Computed values

compound	space group	system	method	remark	result
GaAs:N (F-43m, N_N = 6.9×10²⁰ cm⁻³, 3.12% of As sites)	-	periodic dopants in charge state q = 0, undoped lattice parameters from r2SCAN, w/o SOC	TASK on r²SCAN geometries	not checked against measurements	change in VBM energy due to doping, with the host atom cores as reference -0.034 eV; VBM spectral weight 95 %; VBM weight on N 1.3 %; CBM shift upon doping, with host-core alignment -0.666 eV; spectral weight PKm(k) of the conduction band edge state 52 %; N contribution to the conduction band minimum 5.9 %
the reaction SiH2I2* → SiH2I* + I* on Si-terminated C54-TiSi2(111)	-	-	optB88-vdW//rev-vdW-DF2	the same calculation in rev-vdW-DF2 missed its lab check; a pose with a barely broken bond is lower; it probably has a faster way to split	forward activation barrier from the adsorbed reactant 0.41 eV
the reaction Rh(CH2CHCHCH2)* → Rh* + CH2CHCHCH2* on Rh(211)	-	-	r²SCAN+rVV10//rev-vdW-DF2	the same calculation in rev-vdW-DF2 missed its lab check; the saddle is mainly another motion than the bond's breaking; the slab's lower magnetic state isn't used	forward activation barrier from the adsorbed reactant 0.29 eV
dititanium nitride (Ti2N)	P42/mnm, tetragonal	Cu solute, Δμi ≤ 0 and vacancy E_f ≥ 0 as the only bounds on the rich limits, no limits from other compounds	optB86b-vdW on r²SCAN geometries	the same calculation in r2SCAN missed its lab check	Ti-rich equilibrium activation enthalpy of diffusion via V_Ti, with its most stable site as the zero of energy 6.04 eV; equilibrium activation energy Q for diffusion via Ti vacancies in the N-rich limit, measured from its lowest-energy site 3.58 eV
transition state 2 of the Si(NHSiH3)2(OH)-NHSiH3 + H2PO4⁻ reaction in water (Si-N cleavage, silicon nitride cluster model)	-	3 further explicit waters, etchant at 1 mol/L, associative path; at this point: Si-N breaks	B3LYP-D4/C-PCM	-	Si–N distance to the leaving group 2.624 Å; abs(ν_imag) 89 1/cm
wurtzite AlN with O on 12.5% of the anion sites and compensating vacancies on 4.17% of the cation sites	-	stress-free, Al46N42O6 cell	r²SCAN+rVV10	-	density (ρ) 3.225 g/cm³; effective polar-mode frequency perpendicular to the c-axis 675 1/cm; effective polar phonon frequency (∥ c) 568 1/cm
OH-terminated amorphous Al2O3 (7.2 OH nm⁻²)	-	reaction O-H* + HfCl4 → O-HfCl3* + HCl at a full inhibitor layer of aniline (bound by aniline + OH* → C6H6N* + H2O; 4.5 per nm²), less one molecule per cell,, 1.11 nm² supercell, gas pressure 10 Pa	transition-state theory on optB88-vdW//r²SCAN+rVV10	not checked against measurements; a higher saddle may lie on the way; from a constrained structure, not a true saddle; one patch of a glass that a learned potential made; the slab has a lower form; with estimated vibrations	log10 of the net rate per site in s⁻¹ at 150 °C, ignoring competing reactions 1.4; log10 of the net rate per site in s⁻¹ at 250 °C, ignoring competing reactions 2.9; log10 of the net rate per site in s⁻¹ at 350 °C, ignoring competing reactions 2.6
the gas-phase dissociative electron attachment e⁻ + CoOF2 → CoF2 + O⁻	-	-	B2GP-PLYP-D3(BJ)//ωB97X-D3(BJ)	not checked against measurements	Eth (thermochemical, 0 K) 1.04 eV
isolated neutral Al–Sb diatomic system	-	lowest electronic state identified	scalar-relativistic r²SCAN	the basis may hold a barely bound electron too tightly	energy of the HOMO with the atoms 0.4 Å apart -0.27 eV
the gas-phase oxygen transfer MoO2(acac)2 + CO → MoO(acac)2 + CO2	-	acac: acetylacetonate	PW6B95-D3(BJ)//ωB97X-D3(BJ)	the same calculation in ωB97M-V missed its lab check on transition metals' reaction enthalpies	298 K reaction enthalpy -38.4 kJ/mol
gas-phase reaction SiI3N(C(CH3)(NCH(CH3)2))(CH(CH3)2) → CH3CH(CH3)NC(CH3)NC(CH3)CH3 + SiHI3	-	-	transition-state theory on r²SCAN-D4//PBE0-D3(BJ) with Lindemann falloff	the same calculation in ωB97M-V missed its lab check on main-group rates	log10 k (s⁻¹) at 300 °C in 100 Pa N2 -3.7
amorphous TiO2 with 4.1 OH per nm²	-	reaction Ru(tmm)(CO)3 → Ru(tmm)(CO)2* + CO (Ru(tmm)(CO)3 = tricarbonyl(trimethylenemethane)ruthenium) at a full inhibitor layer of pyridine (bound by pyridine + H* → C5H6N*; 1.4 per nm²), 1.46 nm² cell	r²SCAN+rVV10	not checked against measurements; an unconfirmed saddle; one patch of a glass that a learned potential made; the reference layer relaxed to a lower form	transition-state energy relative to the separated reactants 1.01 eV; ΔE‡ (from the adsorbed state) 1.75 eV; ΔETS, inhibited minus uninhibited surface, each at its best site 0.03 eV
otherwise H-covered Si(001)-2×1	-	band of the wag of SiH2 bonded to two Si (mixed with the twist of SiH2 bonded to two Si; one mode per cell) at the reacting site after the step Si2H6(g) → Si2H5* + H* (at the two atoms of one dimer (bare Si and bare Si)), 2.4 nm² cell	DFT (PBEsol)	not checked against measurements; the product may have lower forms; rough, from few k-points	sum of the two in-plane components of the infrared intensity per cell 190 km/mol
oxygen vacancy in amorphous mixed In–Ga oxide, metal ratio In:Ga = 1:2	-	180-atom cell, configuration 8	HSE06 + transition-state theory with r²SCAN prefactors	a learned potential made the glass; not checked against measurements; corrected for the glass's own relaxation; a lower path may be missing	log10 of the defect diffusion coefficient in cm²/s for charge state +2 at 100 °C -28.1; log10 of the defect diffusion coefficient in cm²/s for charge state +2 at 200 °C -22.2; log10 of the defect diffusion coefficient in cm²/s for charge state +2 at 300 °C -18.3; log10 of the defect diffusion coefficient in cm²/s for charge state +2 at 400 °C -15.5
vacancy-compensated Mg-doped HfO2 in the antipolar Pbca structure, 3.12% Mg on cation sites, 1.56% V_O on O sites	-	in-plane lattice fixed to the polar phase's (111) plane at 0% biaxial strain, most stable orientation of this phase, one Hf31MgO63 special quasirandom structure	DFT (PBEsol)	not checked against measurements	smallest pseudocubic lattice constant 5.002 Å; second-longest pseudocubic lattice parameter 5.054 Å; length of the longest pseudocubic cell edge 5.223 Å
Zr2Si	I4/mcm	jump of one host Si atom into a neighboring Si vacancy, 2.65 Å jump with fractional vector 0, 0, -0.5	PBEsol + a wind-force scattering model	the same calculation in r2SCAN missed its lab check; the scattering model may not suit this case; its sign is often wrong in transition metals	electromigration wind-force coefficient K, Z*_wind × ρ, with j parallel to the jump vector (negative = force in the direction of electron flow) 407 μΩ cm
interstitial H near the interfaces of the Hf0.5Zr0.5O2/SiO2 stack on Si(001)	-	4.8 Å into the amorphous Hf0.5Zr0.5O2 from interface 2, the first interface of SiO2 with Hf0.5Zr0.5O2, bonded to 1 O at charge +1, bonded to 1 Hf + 2 Zr at charge -1	TASK	one site in one model; one charge is only metastable; the same calculation in HSE06 missed its lab check	E(+1/-1) − EV, with EV of Si -0.12 eV
B2 ScPt	-	r2SCAN-relaxed structure	DFT (PBEsol)	the lattice has imaginary phonons at 295 K in one or more functionals	ballistic conductance per unit area across the (001) plane 0.892 ×10¹⁵ S/m²; ballistic conductance per unit area across the (110) plane 1.03 ×10¹⁵ S/m²; ballistic conductance per unit area across the (111) plane 1.11 ×10¹⁵ S/m²
Si-H cleavage by H2O(l) in Si(SiH3)F2-H (cluster model for Si)	-	associative mechanism in pure water, 3 extra explicit H2O, alternative to the lowest-energy path found	ωB97M-V/C-PCM//B3LYP-D4	this method missed its lab check	Gibbs energy of activation at 25 °C taken as the largest increase from the reactants or any preceding minimum 76.2 kJ/mol
amorphous MoO3 with 4.1 OH per nm² (a model of molybdenum's native oxide)	-	acetylacetone (enol) adsorbed, 1.46 nm² cell	r²SCAN+rVV10	not checked against measurements; a structure isn't fully relaxed; one patch of a glass that a learned potential made	adsorption energy for molecular (undissociated) adsorption, negative if favourable -1.12 eV
isolated neutral H–He diatomic system	-	lowest-lying state found, unrestricted orbitals	scalar-relativistic r²SCAN	-	⟨S²⟩ at 1.2 Å 0.75; ⟨S²⟩ at 1.3 Å 0.75; ⟨S²⟩ at 1.4 Å 0.75; ⟨S²⟩ at 1.5 Å 0.75; ⟨S²⟩ at 1.6 Å 0.75; ⟨S²⟩ at 1.8 Å 0.75
ordered Hf0.5Zr0.5O2	Cmmm, orthorhombic	arsenic incorporated on the zirconium sublattice (AsZr)	DD-RSH-CAM	-	distance between As and its nearest neighbor O in the +1 charge state 1.85 Å; As off-site displacement, q = +1 0.00 Å; distance between As and its nearest neighbor O in the -1 charge state 1.83 Å; As off-site displacement, q = -1 0.32 Å
Mo(cyclo[C(CHCH3)CHCHCHCHCH])(PhEt) adsorbed on Mo(321)	-	PhEt: ethylbenzene	rev-vdW-DF2	this method missed its lab check; close to its periodic image, so may depend on the cell's size	formation energy, ΔE_form, using solid Mo, CH4 gas and H2 gas as references 10.59 eV
vacant O site near the boundary between non-crystalline Al2O3 and non-crystalline InGa3Zn2O8	-	1.1 Å into the amorphous InGa3Zn2O8 from interface 1, total charge +1, reaction: H in the O vacancy → the vacancy + H on a nearby anion	HISS	one path at one site in one model; not checked against measurements	ETS − EIS 1.51 eV; back-reaction barrier, Eb,rev 0.77 eV; ΔE = E_final − E_initial 0.74 eV